With r²SCAN+rVV10, we obtain for Ca8MgCd3As4Te6 (space group P3m1, No. 156) an E_form of -1.43 eV atom⁻¹.
With r2SCAN meta-GGA, we obtain for Zr4Co7Sn4 (space group P-43m, No. 215) an E_form of -0.39 eV atom⁻¹.
Calculations on Zn9In(CN2)10 (space group P1, No. 1) with SCAN yield an E_form of -0.10 eV atom⁻¹.
Calculations on Ba3Ir (space group P63/mcm, No. 193) with r²SCAN+D3 yield an E_form of -0.16 eV atom⁻¹.